Simulation summary

Tb2Tc2O7 (Fd-3m)
functional: DFT (r2SCAN)
lead of the best altermagnetic order over the best other: -3.1 meV per magnetic atom

MnO (manganese(II) oxide) (P4_2/mnm)
functional: r²SCAN+U
lead of the best altermagnetic order over the best other: -3.5 meV per magnetic atom

V2O3 (vanadium sesquioxide) (Pna2_1)
functional: r²SCAN+U
lead of the best altermagnetic order over the best other: -7.5 meV per magnetic atom

Ba(O2)Cl (P-4m2)
functional: DFT (r2SCAN)
lead of the best altermagnetic order over the best other: -1.0 meV per magnetic atom

VTcO4 (I4_1md)
functional: r²SCAN+U
lead of the best altermagnetic order over the best other: -2.0 meV per magnetic atom

Li2CrNbV2O8 (C2/c)
functional: r²SCAN+U
lead of the best altermagnetic order over the best other: -0.1 meV per magnetic atom

Co2VO5 (Pnnm)
functional: r²SCAN+U
lead of the best altermagnetic order over the best other: -4.4 meV per magnetic atom

NiCrVO5 (C2/c)
functional: DFT (r2SCAN)
lead of the best altermagnetic order over the best other: -2.6 meV per magnetic atom

CrVSiO4F (C2/c)
functional: DFT (r2SCAN)
lead of the best altermagnetic order over the best other: -25.3 meV per magnetic atom

LaFeGeO5 (C2/c)
functional: DFT (r2SCAN)
lead of the best altermagnetic order over the best other: -4.5 meV per magnetic atom

MoSbO4 (P-42_1m)
functional: r²SCAN+U
lead of the best altermagnetic order over the best other: -2.0 meV per magnetic atom

orthorhombic perovskite copper selenite
functional: r²SCAN+U+rVV10
lead of the best altermagnetic order over the best other: -5.8 meV per magnetic atom